Calculated properties

hexagonal TaB₂ [P6/mmm], added Be atom, having taken the site of one B, which it pushed off
functional: r2SCAN
magnetic moment on the Be atom: 0 μB
relaxation volume ΔV_rel: 14.0 Å3
minimum Be-B distance: 1.88 Å